First-principles data

We ran r²SCAN on SeO3 [P6322] and found that its optical reflectance for 589 nm light is 24.78 %, its real part of the complex refractive index at 589 nm is 2.780, its k (589 nm) is 0.703, its real part of the complex refractive index at 193 nm is 2.632 and its k (193 nm) is 0.611.